Computed values

Calculations on the reaction 3 Ir(acac)(CO)2(g) + SiHCl3(g) + H2(g) → Ir3Si(s) + 3 CH3C(O)CHCCH2(g) + 3/2 CO2(g) + 9/2 CO(g) + 3 HCl(g) + 3/2 H2O(g) (acac: acetylacetonate) with r2SCAN+rVV10//rev-vdW-DF2 (remark: this method missed its lab check, putting depositions too far uphill) yield an electronic energy of reaction of 9.42 eV, a thermodynamic driving force as ΔG of reaction at 200 °C, each gas at 1 bar of 2.42 eV, a thermodynamic driving force as ΔG of reaction at 300 °C, each gas at 1 bar of 1.10 eV and a thermodynamic driving force as ΔG of reaction at 400 °C, each gas at 1 bar of -0.21 eV.
Calculations on the reaction Ti(N(CH3)2)3Cp(g) + 2 SiH3CH3(g) → TiSi2(s) + 7/5 CpH(g) + 3 CH3NCH2(g) + 29/5 H2(g) with r2SCAN+rVV10//rev-vdW-DF2 (remark: this method missed its lab check, putting depositions too far uphill) yield an electronic energy of reaction of 6.72 eV, a thermodynamic driving force as ΔG of reaction at 200 °C, each gas at 1 bar of 1.41 eV, a thermodynamic driving force as ΔG of reaction at 300 °C, each gas at 1 bar of 0.49 eV and a thermodynamic driving force as ΔG of reaction at 400 °C, each gas at 1 bar of -0.44 eV.
With optB88-vdW//rev-vdW-DF2, we obtain for the reaction 2 MoOCl4(g) + 3/2 Si2H6(g) → Mo(s) + MoO2Cl2(g) + 3 SiCl2(g) + 9/2 H2(g) (remark: this method missed its lab check, putting depositions too far uphill) an electronic energy of reaction of 0.52 eV, a thermodynamic driving force as ΔG of reaction at 200 °C, each gas at 1 bar of -2.96 eV, a thermodynamic driving force as ΔG of reaction at 300 °C, each gas at 1 bar of -3.62 eV and a thermodynamic driving force as ΔG of reaction at 400 °C, each gas at 1 bar of -4.27 eV.
Calculations on the reaction 3 Al(CH3)3(g) + 1/2 [ScBr3]2(g) → Al3Sc(s) + 3 C2H6(g) + 3 CH3Br(g) with optB88-vdW//rev-vdW-DF2 (remark: this method missed its lab check, putting depositions too far uphill) yield an electronic energy of reaction of 2.49 eV, a thermodynamic driving force as ΔG of reaction at 200 °C, each gas at 1 bar of 2.29 eV, a thermodynamic driving force as ΔG of reaction at 300 °C, each gas at 1 bar of 2.19 eV and a thermodynamic driving force as ΔG of reaction at 400 °C, each gas at 1 bar of 2.12 eV.
With optB88-vdW//rev-vdW-DF2, we obtain for the reaction TaCp(CO)4(g) + 3/2 [Al(N(CH3)2)3]2(g) → Al3Ta(s) + CpH(g) + 9 CH3NCH2(g) + 4 CO(g) + 4 H2(g) (remark: this method missed its lab check, putting depositions too far uphill) an electronic energy of reaction of 19.32 eV, a thermodynamic driving force as ΔG of reaction at 200 °C, each gas at 1 bar of 6.04 eV, a thermodynamic driving force as ΔG of reaction at 300 °C, each gas at 1 bar of 3.66 eV and a thermodynamic driving force as ΔG of reaction at 400 °C, each gas at 1 bar of 1.29 eV.
Calculations on the reaction Ru(dmbd)(CO)3(g) + 3 CH3OH(g) → Ru(s) + dmbd(g) + 3/2 CO2(g) + 3 HCHO(g) + 3/2 CH4(g) (dmbd: 2,3-dimethylbutadiene) with r2SCAN+rVV10//rev-vdW-DF2 (remark: this method missed its lab check, putting depositions too far uphill) yield an electronic energy of reaction of 1.35 eV, a thermodynamic driving force as ΔG of reaction at 200 °C, each gas at 1 bar of -0.83 eV, a thermodynamic driving force as ΔG of reaction at 300 °C, each gas at 1 bar of -1.21 eV and a thermodynamic driving force as ΔG of reaction at 400 °C, each gas at 1 bar of -1.59 eV.
With RPBE//rev-vdW-DF2, we obtain for the reaction Ru(C6H6)(chd)(g) + 3 [AlH(CH3)2]2(g) → RuAl6(s) + 2 C6H6(g) + 1/2 H2(g) + 5 CH3(g) + 7 CH4(g) (chd: 1,3-cyclohexadiene) (remark: this method missed its lab check, putting depositions too far uphill) an electronic energy of reaction of 1.49 eV, a thermodynamic driving force as ΔG of reaction at 200 °C, each gas at 1 bar of -4.83 eV, a thermodynamic driving force as ΔG of reaction at 300 °C, each gas at 1 bar of -6.08 eV and a thermodynamic driving force as ΔG of reaction at 400 °C, each gas at 1 bar of -7.31 eV.
Calculations on the reaction Rh(hfac)(CO)2(g) + 1/2 H2(g) + 2 O2(g) → Rh(s) + CF3CHO(g) + CF2O(g) + 2 CO2(g) + 2 CO(g) + HF(g) (hfac: hexafluoroacetylacetonate) with r2SCAN+rVV10//rev-vdW-DF2 (remark: this method missed its lab check, putting depositions too far uphill) yield an electronic energy of reaction of -6.39 eV, a thermodynamic driving force as ΔG of reaction at 200 °C, each gas at 1 bar of -9.15 eV, a thermodynamic driving force as ΔG of reaction at 300 °C, each gas at 1 bar of -9.71 eV and a thermodynamic driving force as ΔG of reaction at 400 °C, each gas at 1 bar of -10.25 eV.
Calculations on the reaction Co(acac)2(g) + 2 SiH2Cl2(g) → CoSi2(s) + 3 C2H2(g) + 4 CO(g) + 4 H2(g) + 4 HCl(g) (acac: acetylacetonate) with r2SCAN+rVV10//rev-vdW-DF2 (remark: this method missed its lab check, putting depositions too far uphill) yield an electronic energy of reaction of 16.34 eV, a thermodynamic driving force as ΔG of reaction at 200 °C, each gas at 1 bar of 6.74 eV, a thermodynamic driving force as ΔG of reaction at 300 °C, each gas at 1 bar of 5.05 eV and a thermodynamic driving force as ΔG of reaction at 400 °C, each gas at 1 bar of 3.34 eV.
Calculations on the reaction 4 RhSi(s) + RhCp(CO)2(g) → Rh5Si3(s) + SiO2(s) + 23/4 C(s) + 5/4 CH4(g) with RPBE//rev-vdW-DF2 (remark: this method missed its lab check, putting depositions too far uphill) yield an electronic energy of reaction of -5.85 eV, a thermodynamic driving force as ΔG of reaction at 200 °C, each gas at 1 bar of -5.41 eV, a thermodynamic driving force as ΔG of reaction at 300 °C, each gas at 1 bar of -5.33 eV and a thermodynamic driving force as ΔG of reaction at 400 °C, each gas at 1 bar of -5.24 eV.
With RPBE//rev-vdW-DF2, we obtain for the reaction Ir(acac)(CO)2(g) + 12 N2O(g) → Ir(s) + 7 CO2(g) + 3/2 H2(g) + 12 N2(g) + 2 H2O(g) (acac: acetylacetonate) (remark: this method missed its lab check, putting depositions too far uphill) an electronic energy of reaction of -29.31 eV, a thermodynamic driving force as ΔG of reaction at 200 °C, each gas at 1 bar of -36.51 eV, a thermodynamic driving force as ΔG of reaction at 300 °C, each gas at 1 bar of -37.83 eV and a thermodynamic driving force as ΔG of reaction at 400 °C, each gas at 1 bar of -39.18 eV.
Calculations on the reaction of gaseous MoO₂Cl₂ with 5 SiH₂Cl₂(g) to give solid MoSi₂, 3 SiCl₂(g), 6 HCl(g) and 2 H₂O(g) with rev-vdW-DF2 (remark: this method missed its lab check, putting depositions too far uphill) yield an electronic energy of reaction of 6.05 eV, a thermodynamic driving force as ΔG of reaction at 200 °C, each gas at 1 bar of 2.93 eV, a thermodynamic driving force as ΔG of reaction at 300 °C, each gas at 1 bar of 2.27 eV and a thermodynamic driving force as ΔG of reaction at 400 °C, each gas at 1 bar of 1.62 eV.
Calculations on the reaction Rh(CH2CHCH2)(CO)2(g) → Rh(s) + 11/4 C(s) + CO2(g) + 5/4 CH4(g) with r2SCAN+rVV10//rev-vdW-DF2 (remark: this method missed its lab check, putting depositions too far uphill) yield an electronic energy of reaction of -3.10 eV, a thermodynamic driving force as ΔG of reaction at 200 °C, each gas at 1 bar of -3.51 eV, a thermodynamic driving force as ΔG of reaction at 300 °C, each gas at 1 bar of -3.59 eV and a thermodynamic driving force as ΔG of reaction at 400 °C, each gas at 1 bar of -3.67 eV.
With RPBE//rev-vdW-DF2, we obtain for the reaction Ni(CH2CHCH2)Cp(g) + SiH3N(CH3)2(g) → NiSi(s) + 8/5 CpH(g) + CH3NCH2(g) + 11/5 H2(g) (remark: this method missed its lab check, putting depositions too far uphill) an electronic energy of reaction of 0.02 eV, a thermodynamic driving force as ΔG of reaction at 200 °C, each gas at 1 bar of -1.92 eV, a thermodynamic driving force as ΔG of reaction at 300 °C, each gas at 1 bar of -2.26 eV and a thermodynamic driving force as ΔG of reaction at 400 °C, each gas at 1 bar of -2.61 eV.
With RPBE//rev-vdW-DF2, we obtain for the reaction Ru(tmm)(CO)3(g) → Ru(s) + 4 C(s) + 3/2 CO2(g) + 3/2 CH4(g) (tmm: trimethylenemethane) (remark: this method missed its lab check, putting depositions too far uphill) an electronic energy of reaction of -2.65 eV, a thermodynamic driving force as ΔG of reaction at 200 °C, each gas at 1 bar of -3.63 eV, a thermodynamic driving force as ΔG of reaction at 300 °C, each gas at 1 bar of -3.83 eV and a thermodynamic driving force as ΔG of reaction at 400 °C, each gas at 1 bar of -4.01 eV.
Calculations on the reaction 11/4 IrSi(s) + IrF6(g) → 5/4 Ir3Si(s) + 3/2 SiF4(g) with optB88-vdW//rev-vdW-DF2 (remark: this method missed its lab check, putting depositions too far uphill) yield an electronic energy of reaction of -11.60 eV, a thermodynamic driving force as ΔG of reaction at 200 °C, each gas at 1 bar of -11.85 eV, a thermodynamic driving force as ΔG of reaction at 300 °C, each gas at 1 bar of -11.91 eV and a thermodynamic driving force as ΔG of reaction at 400 °C, each gas at 1 bar of -11.96 eV.